Calculated properties

[r²SCAN] O6 Tc1 Ti2 in #10, (101̄) slab: surface energy γ = 1.13 J/m²
[r²SCAN] Co4Pt in I4/m, (121) surface: surface energy γ = 2.00 J/m²